1. reaction Ru(EtCp)(dmpd)* → Ru(dmpd)* + (EtCp)* on Ru(10-15) precovered with 5.9 O per nm², 1.69 nm² cell, dmpd: 2,4-dimethylpentadienyl: r2SCAN+rVV10//rev-vdW-DF2 (remark: the same calculation in rev-vdW-DF2 missed its lab check on clean surfaces' barriers; the layer rearranges into a higher form than its reference, and a lower one may exist; the barrier may be far too high, as the path may not begin at the reactant's lowest pose; the search may have missed a lower arrangement of the layer) activation barrier from the adsorbed reactant 2.63 eV
2. 4H-silicon carbide, Rh substituting for Si, 4H polytype, charge -2, spin 3/2, on the hexagonal site of Si, about C3v symmetry, nucleus: Si with 4 C at 1.82 to 1.91 Å, 3.09 Å from the atom with the most spin, mean of 3 alike: r2SCAN on HSE06 geometries net spin on the atom (in its Voronoi cell) 0.022 electrons
3. hafnium oxide (Pca21), complex of La substituting for Hf and Y substituting for Hf, charge -1, spin 1/2, about C1 symmetry, nucleus: O with 1 Hf at 2.06 Å, 1 O at 2.12 Å, 1 Y at 2.23 Å and 1 La at 2.29 Å, with the most spin: HSE06 (remark: this charge is never the stable one; the electron may be partly the host's own) principal ¹⁷O hyperfine value (smallest in size) 33.6 MHz, principal ¹⁷O hyperfine value (middle in size) 35.2 MHz, principal ¹⁷O hyperfine value (largest in size) -240 MHz, core-polarization part of the isotropic ¹⁷O hyperfine coupling 78.7 MHz
4. SiO2(101) (α-cristobalite, 4.9 single silanols/nm²), loss peak (mostly the O-H stretch of OH bonded to Al) in the infrared difference spectrum (after less before, reacting groups only, field normal to the surface, 20 cm-1 line width) of the step Al-O-H* + Hf(NMe2)4 → Al-O-Hf(NMe2)3* + HNMe2 (earlier: AlMe3 monomer binds at O-H and loses Me as CH4, then H2O replaces the grafted group's Me with OH, releasing CH4 (twice)), 1.6 nm² cell: r2SCAN+rVV10 (remark: such values missed their lab check in r2SCAN+rVV10; the product may have lower forms) harmonic wavenumber 3894 cm-1